tetragonal ZnNiPCl in I-4m2 by DFT-PBE => volume 17 Å3/atom
rhombohedral MgZnSn2O6 in R3, +3.6% (0001) biaxial strain by SevenNet-0 (machine-learned potential) => volume 12 Å3/atom